Relaxed structures from a DFT study of Al on Zr's site next to La on Hf's site in HfZrO4 (Pc); polar orthorhombic phase, Hf and Zr in alternate (001) planes

They can include metastable forms, forms that only their symmetry keeps from distorting, and reference structures, such as a clean host or a free molecule. Many lattices were held, and may come from another functional. Learned potentials proposed many of the starting structures, and made any amorphous part.

A supercell with the defect (1 Al, 23 Hf, 1 La, 96 O and 23 Zr atoms, charge -2), relaxed in r2SCAN:
144
Lattice="-5.2731 -10.1022 5.0861 -5.25 5.0511 -10.1482 5.2808 -5.0511 -10.1641" pbc="T T T"
Al -0.249 -1.394 -17.357
O -1.358 0.043 -16.561
O -1.387 -4.856 -16.421
O -0.708 -2.211 -15.792
Hf -2.45 -6.232 -15.208
Hf 0.19 -3.915 -15.183
Hf -2.473 -1.163 -15.201
O -3.813 -5.222 -13.951
O -3.838 -0.169 -13.966
O -1.2 0.2 -13.998
O -1.191 -4.867 -13.914
O -4.553 -7.907 -13.424
O -1.924 -7.238 -13.413
O -4.555 -2.877 -13.395
O -1.962 -2.142 -13.366
O 0.661 -2.905 -13.344
Zr -2.789 -8.964 -12.718
Zr -5.406 -6.239 -12.699
Zr -0.138 -6.245 -12.67
Zr -2.774 -3.856 -12.651
Zr 2.476 -3.836 -12.717
Zr -0.161 -1.172 -12.697
Zr -2.774 1.199 -12.686
O -4.107 -10.411 -11.501
O 3.87 -4.727 -11.472
O -1.424 -9.926 -11.416
O -4.031 -5.266 -11.391
O 1.242 -5.228 -11.386
O -1.401 -4.878 -11.385
O -3.932 -0.265 -11.427
O -1.358 0.221 -11.42
O -3.223 2.302 -10.971
O -3.348 -7.967 -10.862
O -5.982 -7.302 -10.907
O -0.714 -7.252 -10.857
O 1.914 -2.843 -10.855
O -0.724 -2.178 -10.861
O -3.327 -2.889 -10.81
O -5.973 -2.212 -10.842
Hf -2.453 -11.278 -10.155
Hf -5.08 -8.995 -10.218
Hf -2.454 -6.256 -10.153
Hf 0.196 -8.926 -10.144
Hf 2.852 -6.116 -10.142
Hf -5.077 -3.885 -10.136
Hf 0.178 -3.858 -10.15
Hf -2.458 -1.132 -10.139
La -5.171 1.366 -10.004
O 3.986 -4.745 -8.963
O -3.848 -10.308 -8.926
O -1.201 -9.909 -8.893
O -3.813 -5.259 -8.878
O 1.406 -5.25 -8.863
O -6.439 -4.9 -8.891
O -1.201 -4.871 -8.887
O -1.168 0.186 -8.911
O -3.764 -0.202 -8.748
O -6.586 0.061 -8.741
O -4.55 -7.951 -8.38
O -7.165 -7.224 -8.364
O 0.715 -2.887 -8.351
O -7.172 -2.26 -8.354
O -1.938 -12.221 -8.293
O 0.739 -7.922 -8.33
O -1.913 -7.231 -8.345
O 3.514 -7.214 -8.316
O -4.562 -2.904 -8.32
O -1.911 -2.189 -8.344
O -4.5 2.341 -7.901
Zr -0.132 -11.288 -7.598
Zr -2.781 -8.931 -7.633
Zr 2.5 -8.902 -7.606
Zr -5.382 -6.262 -7.618
Zr -0.139 -6.222 -7.613
Zr -8.057 -3.892 -7.615
Zr -2.767 -3.873 -7.62
Zr 2.525 -3.888 -7.64
Zr -5.406 -1.216 -7.556
Zr -0.144 -1.182 -7.646
Zr -2.795 1.257 -7.524
O -4.022 -10.291 -6.357
O -9.317 -5.213 -6.386
O -1.381 0.182 -6.354
O 1.238 -10.259 -6.327
O -1.392 -9.888 -6.336
O -4.009 -5.244 -6.324
O 1.236 -5.234 -6.33
O -1.391 -4.857 -6.328
O -6.638 -4.83 -6.336
O -4.044 -0.208 -6.265
O -0.689 -12.247 -5.752
O -3.32 -7.909 -5.812
O 1.923 -7.895 -5.782
O -5.902 -7.212 -5.79
O -0.694 -7.23 -5.788
O -3.349 -2.852 -5.807
O 1.943 -2.885 -5.785
O -8.626 -2.811 -5.841
O -0.707 -2.184 -5.81
O -5.978 -2.195 -5.746
O -3.277 2.098 -5.564
Hf 0.178 -14.001 -5.069
Hf -2.435 -11.276 -5.086
Hf -5.073 -8.925 -5.087
Hf 0.184 -8.915 -5.069
Hf -7.67 -6.174 -5.084
Hf -2.433 -6.227 -5.067
Hf -5.053 -3.884 -5.069
Hf 0.183 -3.864 -5.079
Hf -2.458 -1.163 -5.099
O -8.988 -5.111 -3.935
O -1.227 0.223 -3.861
O -3.822 -10.278 -3.839
O -1.192 -9.903 -3.816
O -3.793 -5.229 -3.794
O -6.395 -4.863 -3.797
O -1.182 -4.856 -3.802
O -3.845 -0.219 -3.768
O -4.545 -7.929 -3.279
O -7.168 -7.219 -3.292
O -1.916 -7.242 -3.289
O 0.699 -2.855 -3.284
O -1.944 -2.181 -3.348
O -1.964 -12.223 -3.239
O -4.566 -2.884 -3.242
Zr -2.77 -8.929 -2.558
Zr -0.178 -1.126 -2.614
Zr -5.402 -6.238 -2.532
Zr -0.146 -6.216 -2.498
Zr -2.777 -3.84 -2.509
O -4.028 -10.307 -1.286
O -1.402 -9.919 -1.253
O -1.522 -4.977 -1.285
O -4.091 -5.225 -1.231
O -0.866 -1.992 -0.917
O -3.372 -7.91 -0.753
O -6.009 -7.261 -0.733
O -3.336 -2.849 -0.651
Hf -2.439 -11.297 -0.013
Hf -5.087 -8.938 -0.038
Hf -2.491 -6.26 0.034
O -3.833 -10.275 1.21
O -3.873 -5.245 1.285
O -4.587 -7.921 1.764
